DFT results

intermetallic Sr₅InGa₅ [P6̄m2, #187], Srᵢ[0], relative to the pure elements, supercell of 33 atoms / r2SCAN / defect formation energy 2.76 eV
Ge₂Si₃Sn₂ [Cm, #8] / r2SCAN / lattice constant a 7.145 Å / lattice constant b 4.123 Å / lattice constant c 23.73 Å
TiNbCo2Al2 [Pm] / r2SCAN / density of states within about 0.4 eV of the Fermi level 0.621 states/eV per atom
LuLaO₂ (lutetium lanthanum oxide) [R3̄m, #166], Hᵢ[0], 28 atoms/cell / LDA / density of states within about 0.4 eV of the Fermi level 0.276 states/eV per atom
HfTaV₂Ge₂ (hafnium tantalum vanadium germanide) [Cmcm, #63] / r2SCAN / volume 15.8 Å³/atom
intermetallic Cr₃Pd₇(100) [C2/m, #12], thickness t = 13.5 Å / r2SCAN+rVV10 (remark: not the ground state) / theoretical band gap 0.00 eV
Pt8PdAl2 [C2/m] / PET-OMat-S (machine-learned potential) (remark: without LO-TO splitting) / top optical phonon 303 cm-1
NbW₂AlN₄ (niobium tungsten aluminum nitride) [P3m1, #156], (112̄0) facet, thickness t = 4.5 Å / HSE06 / ionization energy 3.47 eV